Ca2Al3Ge (P-6m2) by revTPSS (remark: doubtful: it includes the strain energy of another functional's geometry) => heat of formation -0.30 eV atom⁻¹
Cd2HgSeTe2 (Imm2) by r²SCAN-L => heat of formation -0.42 eV atom⁻¹
ordered Mg0.25Cd0.25Zn0.5Se (P3m1) by DFT-PBEsol => heat of formation -0.76 eV atom⁻¹
ScTi2Si2 (P4/mbm) by optB88-vdW => heat of formation -0.64 eV atom⁻¹
Ag3Cu (Pmm2) by r²SCAN+D4 => heat of formation 0.10 eV atom⁻¹
BaAuZn2Ga (I4mm) by PBEsol+D3 (remark: doubtful: it includes the strain energy of another functional's geometry) => heat of formation -0.40 eV atom⁻¹
ordered ScSe0.5Te0.5 (R3m) by hybrid DFT (HSE06) => heat of formation -1.45 eV atom⁻¹
LaAlF6 (R-3) by DFT-PBEsol => heat of formation -3.81 eV atom⁻¹
IrCu8 (I4/mmm) by hybrid DFT (HSE06) => heat of formation 0.06 eV atom⁻¹
ordered In1.5Ga0.5BSb3 (P3m1) by r²SCAN+D3(BJ) (remark: doubtful: it includes the strain energy of another functional's geometry) => heat of formation 0.19 eV atom⁻¹
Cs2CaCd2Te4 (C2/m) by hybrid DFT (HSE06) (remark: doubtful: it includes the strain energy of another functional's geometry) => heat of formation -1.13 eV atom⁻¹
TaPt (P4/nmm) by SCAN (remark: doubtful: it includes the strain energy of another functional's geometry) => heat of formation -0.77 eV atom⁻¹
L21 TiPd2Sn by OFR2 => heat of formation -0.60 eV atom⁻¹
ordered Ba0.5Ca0.5ZnGe (Imm2) by hybrid DFT (HSE06) => heat of formation -0.52 eV atom⁻¹
TaRh (P4/mmm) by r²SCAN+rVV10 => heat of formation -0.50 eV atom⁻¹
Mo2AuC (P63/mmc) by DFT-PBEsol => heat of formation -0.03 eV atom⁻¹